Computed values

WMo3 (space group P4/mmm), (110) surface, 9.0 Å film by revPBE (remark: doubtful: it includes the strain energy of another functional's geometry) → surface energy σ 2.8 J m⁻²